W4MnSi2 [P21]; DFT (r2SCAN) (remark: the magnetic order is undecided); magnetic moment: 0.12 μB/atom
BaNaO$_{6}$ReTa [F-43m, No. 216]; hybrid DFT (HSE06); magnetic moment: 0.00 μB/atom
Co$_{3}$In$_{2}$P$_{4}$ [P2$_{1}$/m, No. 11]; r²SCAN+rVV10; magnetic moment: 0.00 μB/atom
La$_{2}$NiSn$_{6}$ [Amm2, No. 38]; DFT (r2SCAN); magnetic moment: 0.00 μB/atom
CaHg$_{2}$O$_{3}$ [C2/c, No. 15]; DFT (r2SCAN); magnetic moment: 0.00 μB/atom
Co$_{6}$IrPd [Fm-3m, No. 225]; DFT (r2SCAN); magnetic moment: 1.65 μB/atom
IrLi$_{2}$Se$_{5}$Te [P2$_{1}$, No. 4]; DFT (r2SCAN); magnetic moment: 0.00 μB/atom
BaNiS2 [Cmcm]; r²SCAN+rVV10; magnetic moment: 0.00 μB/atom
BaO$_{4}$S [P6$_{2}$22, No. 180]; DFT (r2SCAN); magnetic moment: 0.00 μB/atom
NbRuWTe6 [P-62c]; r²SCAN+rVV10 (remark: the magnetic order is undecided); magnetic moment: 0.00 μB/atom
Fe$_{13}$Ni$_{3}$ [Amm2, No. 38]; DFT (r2SCAN); magnetic moment: 2.40 μB/atom
Li5NbO4 [C2/c]; DFT (r2SCAN); magnetic moment: 0.00 μB/atom
CoMoS$_{6}$Ti [R-3m, No. 166]; r²SCAN+rVV10; magnetic moment: 0.00 μB/atom
AgCs$_{4}$Cu$_{4}$F$_{24}$Hf$_{2}$Zn [C2/m, No. 12]; r²SCAN+U; magnetic moment: 0.00 μB/atom
Fe$_{4}$Ge$_{3}$O$_{12}$ [P1, No. 1]; r²SCAN+U; magnetic moment: 0.00 μB/atom
Al$_{8}$Cu$_{4}$Fe$_{2}$Mg$_{3}$Te$_{20}$ [I-42m, No. 121]; DFT (r2SCAN); magnetic moment: 0.00 μB/atom